r2SCAN+SOC gives Mo2Ti3WC6 (C2/m, No. 12) (remark: doubtful: it includes the strain energy of another functional's geometry) a ΔEf of -0.6 eV atom⁻¹.
TM gives Rh4Co4Ru (Cm, No. 8) (remark: doubtful: it includes the strain energy of another functional's geometry) a ΔEf of 0.1 eV atom⁻¹.
r2SCAN+rVV10 predicts that a sheet of BiSb5SeTe8 (Cm) (1 layer) (remark: doubtful: it includes the strain energy of another functional's geometry) has a ΔEf of -0.1 eV atom⁻¹.
PBEsol predicts that Ga4Zn3MgSc8 (Pm-3m, No. 221) has a ΔEf of -0.5 eV atom⁻¹.
PBEsol predicts that ZrCaSiGeO7 (P1, No. 1) has a ΔEf of -2.8 eV atom⁻¹.
PET-MAD-S 1.6 (machine-learned potential) predicts that Rh2Pt5 (C2/m) has a ΔEf of 0.0 eV atom⁻¹.
PBEsol gives Zr2Zn2AgCu3Se8 (C2, No. 5) a ΔEf of -0.6 eV atom⁻¹.
PET-OMat-S+D3(BJ) (machine-learned potential) gives TaAgCu2SSe3 (Cm, No. 8) a ΔEf of -0.4 eV atom⁻¹.